First-principles data

compound  space group  theory  remark  result
orthorhombic GeO8Si2Ti  Immm, no. 71  GGA-PBEsol  -  harmonic mean of the directional hole effective masses 1.480 mₑ; Voigt–Reuss–Hill shear modulus 153.1 GPa; E_VRH 383.4 GPa; highest Gamma-point phonon wavenumber of the calculated cell 880.1 cm^-1; enthalpy of mixing ΔH_mix from the Cmmm end members GeSiO4 and TiSiO4 26.50 meV/atom; Voigt-Reuss-Hill Poisson ratio ν_VRH 0.252
rhombohedral Ag2AlF6Na  R-3, no. 148  GGA-PBEsol  doubtful  harmonic mean of the directional hole effective masses 5.431 mₑ
trigonal Cl2SeZn2  P-3m1, no. 164  r2SCAN+D3(BJ)  doubtful  harmonic mean of the directional hole effective masses 0.424 mₑ
rhombohedral Pb5Se4Te  R3m, no. 160  r²SCAN  -  harmonic mean of the directional hole effective masses 0.597 mₑ
LaBiO2S  P21/m  LDA  doubtful  harmonic mean of the directional hole effective masses 1.143 mₑ
tetragonal BaBr3Cs  I4/mcm, no. 140  LDA  doubtful  harmonic mean of the directional hole effective masses 1.685 mₑ
Mg2Cd5Te7  R3m  vdW-DF-cx  -  harmonic mean of the directional hole effective masses 0.245 mₑ
Y3O4Br  P4/mmm  GGA-PBEsol  -  harmonic mean of the directional hole effective masses 1.166 mₑ
orthorhombic Mg6O7Zn  Immm, no. 71  r²SCAN  -  harmonic mean of the directional hole effective masses 2.169 mₑ
monoclinic Ag2GeMgSe2Te2  C2, no. 5  TASK  -  harmonic mean of the directional hole effective masses 0.371 mₑ
cubic AsLi3Se4  P-43m, no. 215  r²SCAN  -  harmonic mean of the directional hole effective masses 1.453 mₑ
triclinic Br5CdClRbY  P1, no. 1  r²SCAN  doubtful  harmonic mean of the directional hole effective masses 3.343 mₑ
rhombohedral LaMg2NbO6  R3, no. 146  WC  -  harmonic mean of the directional hole effective masses 1.691 mₑ
monoclinic Sc4SeTe5  C2, no. 5  GGA-PBEsol  doubtful: the gap is so narrow that the bands may be inverted  harmonic mean of the directional hole effective masses 0.137 mₑ
LiCd2InTe2Se2  Fmm2  AM05  -  harmonic mean of the directional hole effective masses 0.278 mₑ; enthalpy of mixing ΔH_mix from the I-42m end members LiCd2InTe4 and LiCd2InSe4 10.67 meV/atom
rhombohedral HgMgO2  R-3m, no. 166  optB88-vdW  doubtful  harmonic mean of the directional hole effective masses 1.380 mₑ